alpha-molybdenum disilicide (001) [#139], 15.7 Å thick film; WC (remark: doubtful: it includes the strain energy of another functional's geometry); surface energy 2.52 J/m²
ordered Sc0.75Al0.25N [#166], Ti atom occupying a Sc lattice site (Ti_Sc) (site 1 of 2), 1 of 12 replaced; DFT (r2SCAN); lattice parameter along the a axis 3.094 Å; cell length c 30.26 Å; average nearest-neighbor distance at the 6-coordinate dopant site 2.144 Å; volumetric strain based on volume per atom -1.357 %
SC16 gallium arsenide (110), 7.3 Å thick film; DFT (LDA) (remark: doubtful: the cells may differ in a second way, such as a distortion that only some of them made, so their differences needn't come from the stated change); computed band gap Eg 0.59 eV [expt.: GaAs (phase not stated): band gap = 1.5 eV (single crystal, (110) face, n-type, tunneling gap at clean surface region, scanning tunneling spectroscopy)]
WMoGeSi3 [Amm2], neutral Mo-on-Ge antisite, 36-atom cell, from the pure elements; PET-OMat-S (machine-learned potential); defect formation energy 1.73 eV
NbTaAsP [#44], Sb atom occupying an As lattice site (Sb_As), 1 of 9 replaced; DFT-PBE; lattice parameter along the a axis 3.385 Å; cell length b 3.453 Å; cell length c 11.62 Å; average nearest-neighbor distance at the 6-coordinate dopant site 2.709 Å; volumetric strain based on volume per atom 1.207 %
ZnCd2S2Se (010) [#44], 18.2 Å thick film; PBEsol+D3(BJ) (remark: doubtful: it includes the strain energy of another functional's geometry); surface energy 0.75 J/m²
IrRu (11-20) [#166], 4.1 Å thick film; DFT-PBE; mean NN distance 2.539 Å; vertical distance between the film's topmost and bottommost nuclei 2.500 Å; shortest interatomic distance 2.462 Å
tetragonal cesium perrhenate (001) [#141], 7.3 Å thick film; DFT (r2SCAN); mean NN distance 1.959 Å; vertical distance between the film's topmost and bottommost nuclei 5.533 Å; shortest interatomic distance 1.737 Å
Cd3SSe2 [I-4m2]; DFT (r2SCAN); lattice parameter along the a axis 4.283 Å; cell length c 18.13 Å; density 5.265 g/cm^3; mean NN distance 2.607 Å; shortest interatomic distance 2.565 Å
AlGaAs2 [P-4m2], (100) surface, 10.2 Å film; DFT (LDA) (remark: doubtful: it includes the strain energy of another functional's geometry); surface energy 0.88 J/m²
AuSn2Sb2 [C2/c]; DFT (r2SCAN); DOS within ~0.2 eV of EF 0.384 states/eV per atom
ordered In0.5Ga0.5As [#26]; PBE+D3; E_f -0.29 eV per atom